Computed values

Q: What does HSE06+D3 give for Sb2TeSe2 (R-3m)?
A: The calculated least direct gap is 0.52 eV, the calculated band gap with spin-orbit coupling is 0.20 eV, the density is 6.53 g/cm³ and the energy above competing phases is 46 meV/atom.

Q: What does HSE06 give for Hg2Si3S8 (P-4, no. 81)?
A: The calculated least direct gap is 3.07 eV and the calculated band gap with spin-orbit coupling is 3.07 eV.